1. InGaAlAs3 (P3m1): DFT (PBE) (remark: doubtful: the gap is so narrow that the bands may be inverted) directionally averaged hole effective mass (harmonic mean) 0.069 m₀
2. Pb₃HfZr₂O₉ (Cmmm, no. 65): r2SCAN meta-GGA (remark: doubtful) directionally averaged hole effective mass (harmonic mean) 0.549 m₀